## a shorted capacitor of polar (Pca21) Hf0.5Zr0.5O2 (001) between Mo(110) electrodes, 8 cation planes thick, ordered alloy, at -1% biaxial strain, bcc Mo strained to fit the film, abrupt single-domain model, polarization counted from cubic fluorite
LDA on r²SCAN+rVV10 geometries results
remark: not checked against measurements
out-of-plane electric field in the film (negative when opposite to the polarization): 0.0 MV/cm

## (001)-oriented polar orthorhombic Hf0.5Zr0.5O2 (space group Pca2_1) between short-circuited (110)-oriented tungsten electrodes, 8 cation planes thick, ordered alloy, bcc W strained to fit the film, abrupt single-domain model, polarization counted from cubic fluorite, with 1/2 O removed and 1/2 F added for each outermost cation at its top interface, polarized toward the top interface
PBEsol on r²SCAN+rVV10 geometries results
remark: not checked against measurements
out-of-plane electric field in the film (negative when opposite to the polarization): 0.5 MV/cm